Calculated properties

With r²SCAN, we obtain for Sr2HgPb [P4/mmm, no. 123] a density of 7.31 g/cm³, an energy above competing phases of 56 meV/atom, a cohesive energy of 2.38 eV/atom and a states at Fermi level of 0.40 per eV per atom.